Computed values

When Rb2KScI6 in Fm-3m, No. 225 is calculated with r2SCAN+rVV10, the electron density of states mass is 8.1 m_e, the effective density of conduction states at 300 K is 5.8e+20 per cm³, the distance to the next conduction band is 0.00 eV, the hole mass is 1.5 m_e, the hole density of states mass is 5.9 m_e and the effective density of valence states at 300 K is 3.6e+20 per cm³.
When K2UBrCl6 in P1, No. 1 is calculated with r2SCAN+U, the net moment is 0.10 μB per atom.
We ran r2SCAN+U+rVV10 on CsCaTiCl6 in C2, No. 5 and found that its mean electron mass is 27.00 electron masses.
We ran r2SCAN+U on alpha-nickel molybdate and found that its mean Bader basin volume (Ni) is 8.6 Å³, its mean Bader basin volume (Mo) is 9.3 Å³ and its mean Bader basin volume (O) is 13.6 Å³.
We ran r2SCAN meta-GGA on SrNb2V2O11 in Cm, No. 8 and found that its electrons per atom (filled shells, Nb 4d) is 2.4, its band centre from the valence band top (filled shells, Nb 4d) is -3.73 eV, its electrons per atom (filled shells, V 3d) is 2.9, its band centre from the valence band top (filled shells, V 3d) is -3.02 eV, its electrons per atom (filled shells, O 2p) is 4.8 and its band centre from the valence band top (filled shells, O 2p) is -2.13 eV.
We ran r2SCAN meta-GGA on Mg5Ga4Bi in P4/mmm, No. 123 and found that its states at the Fermi level is 0.37 per eV per atom.
We ran HSE06 hybrid DFT on MgMn2I6 in C2/m, No. 12 and found that its theoretical least direct gap is 3.46 eV and its theoretical band gap with spin-orbit coupling is 3.35 eV.
When WPt3 in I4/mmm is calculated with r2SCAN meta-GGA, the states at the Fermi level per eV per atom of its element (W 5d) is 1.47 and the states at the Fermi level per eV per atom of its element (Pt 5d) is 0.33.